Compound  Symmetry  System  Method  Result
C26H12Br4GaS14  P21/m, no. 11  under biaxial strain of -0.8% in the (001) plane  DFT-r2SCAN  electronic density of states near the Fermi level (within about 0.4 eV) 0.052 states/eV per atom
MoW5Ir4Ni2  Cm, no. 8  under biaxial strain of +1.2% in the (001) plane  SOGGA  electronic density of states near the Fermi level (within about 0.4 eV) 0.769 states/eV per atom
Ta2Co5NiAl4  I4/mmm, no. 139  -  OFR2  electronic density of states near the Fermi level (within about 0.4 eV) 0.578 states/eV per atom
Cu2CdSnSe4  Amm2  -  DFT-r2SCAN  electronic density of states near the Fermi level (within about 0.4 eV) 0.288 states/eV per atom; configurational energy (I-42m ordering taken as zero) 51.53 meV/atom